First-principles data

| Compound | Symmetry | Case | Method | Remark | Result |
|---|---|---|---|---|---|
| Cu2In3 | P-3m1 | - | HSE06 | - | average volume per atom 20 A^3/atom |
| CaGe2Zn2 | I4/mmm | on the lattice of CaCu2Zn2 | LDA (VWN) | - | near-Fermi-level density of states (DOS, window half-width ≈ 0.2 eV) 0.315 states/eV per atom |
| GaZn2Ca3 | P4/mmm, #123 | +1% biaxial strain in the (100) plane | HSE06 | - | average volume per atom 26 A^3/atom |
| SnGe | P-3m1, #164 | at 4 GPa | MACE-MPA-0 (machine-learned potential) | - | lowest optical-branch frequency at the BZ center (negative for an imaginary mode) 48.69 1/cm |
| Ga2BP3 | I-4m2, #119 | - | PBEsol | - | average electron effective mass 0.33 m0 |
| Pb3SO4I2 | Amm2 | - | HSE06 | - | average volume per atom 22 A^3/atom |
| LaFClI | R3m | -0.75% biaxial strain in the (0001) plane | HSE06+D3 | - | calculated band-gap energy 4.1 eV |
| Pd5LaP | P4/mmm, #123 | - | LDA | - | average volume per atom 16 A^3/atom |
| Na2TeCl4I2 | I4/m | - | HSE06 | doubtful | average electron effective mass 0.18 m0 |
| InAlTe2 | I222, #23 | - | HISS | - | average electron effective mass 0.55 m0 |
| TaNbW2Mo8 | P-1 | +2.4% biaxial strain in the (100) plane | PBEsol | - | lowest optical-branch frequency at the BZ center (negative for an imaginary mode) 116.7 1/cm |
| 2H-tungsten ditelluride | - | -0.8% uniaxial strain along [0001] | rVV10 | - | E_strained − E_unstrained 0.268 meV atom⁻¹; uniaxial tensile stress (negative in compression) -0.398 GPa |
| Heusler AlCo2Nb | - | -0.8% biaxial strain in the (001) plane | PBEsol+DMFT | - | max. long-lived d moment (PM state) 0.565 Bohr magnetons; largest instantaneous d-shell magnetic moment 1.708 Bohr magnetons; quasiparticle mass enhancement 2.065 |
| BaCF | C2/m, #12 | +1.2% biaxial strain in the (001) plane | PBEsol | - | lowest optical-branch frequency at the BZ center (negative for an imaginary mode) 53.78 1/cm; mean clamped-ion dielectric constant 2.986; direction-averaged n(0) 1.728 |
| Sr3Ba3Se2Te4 | C2, #5 | - | optPBE-vdW | - | average volume per atom 39 A^3/atom |
| Mo2NbZrN4 | Pmm2, #25 | - | TM | doubtful: it includes the strain energy of another functional's geometry | formation energy -1.0 eV atom⁻¹ |
| In3Al2N4As | R3m | -3% biaxial strain in the (10-10) plane, other dimensions held | r2SCAN | - | near-Fermi-level density of states (DOS, window half-width ≈ 0.2 eV) 0.048 states/eV per atom; E_strained − E_unstrained 28.85 meV atom⁻¹; average in-plane stress (tensile positive) -10.42 GPa |
| RbHS | P21/m | -1.5% biaxial strain in the (010) plane | r²SCAN+D3(BJ)-ATM | without LO-TO splitting | highest-frequency Γ mode without LO–TO splitting 2662 1/cm |
| CdNa2Cl4 | Cmmm, #65 | - | evGW0@r²SCAN | - | calculated band-gap energy 6.9 eV |
| ZnCuY2As2O2 | P-4m2, #115 | +2.4% biaxial strain in the (110) plane | PBEsol | - | average volume per atom 17 A^3/atom |
| Al4BaGe2Si | P4/mmm, #123 | - | PBEsol | - | near-Fermi-level density of states (DOS, window half-width ≈ 0.2 eV) 0.381 states/eV per atom; isotropic shear modulus μ (Hill approximation) 14.70 GPa; E_Hill 40.08 GPa; stiffness matrix element C11 71.72 GPa; stiffness matrix element C12 41.05 GPa; stiffness matrix element C13 37.03 GPa |
| CoTaGe | P4/nmm, #129 | - | r²SCAN+rVV10 | - | average volume per atom 14 A^3/atom |
| InLiNa2Br2Cl4 | P1, #1 | +1.6% uniaxial strain along [100] | LDA | - | calculated Eg (direct) 3.206 eV |
| Sn5Se6 | C2/m, #12 | - | MACE-MPA-0 (machine-learned potential) | - | isotropic shear modulus μ (Hill approximation) 16.25 GPa; E_Hill 41.37 GPa; VRH Poisson's ratio 0.273; polycrystalline P-wave velocity 3.012 km/s; polycrystalline transverse sound velocity 1.683 km/s; Debye temperature (elastic) 183.5 K |
| ScLiRb2Cl6 | Fm-3m, #225 | - | r2SCAN | - | calculated band-gap energy 4.3 eV |
| Zn4Se3Te | Pmm2 | +3.6% shear strain between [100] and [001] | LDA | - | calculated Eg (direct) 1.014 eV |
| InAuPd2 | P4/mmm, #123 | - | HSE06 | - | lowest optical-branch frequency at the BZ center (negative for an imaginary mode) 97.46 1/cm |
| GaAg3 | P-6m2 | on the lattice of AuAg3 | LDA | doubtful | average band velocity magnitude at EF 11.54 10⁵ m/s |
| BiZn2SbO6 | R-3, #148 | - | PBEsol | - | calculated band-gap energy 2.1 eV |
| In3SbSe2 | I4/mmm, #139 | +0.8% uniaxial strain along [110] | HSE06 | - | calculated band-gap energy 0.0 eV |
| ScYB4 | Pmmm, #47 | 1 + 1 superlattice | r²SCAN+D3(BJ)-ATM | - | formation energy -0.8 eV atom⁻¹ |
| NiCN2 | R-3m | - | revPBE0 | - | highest spin moment of any atom 1.677 Bohr magnetons |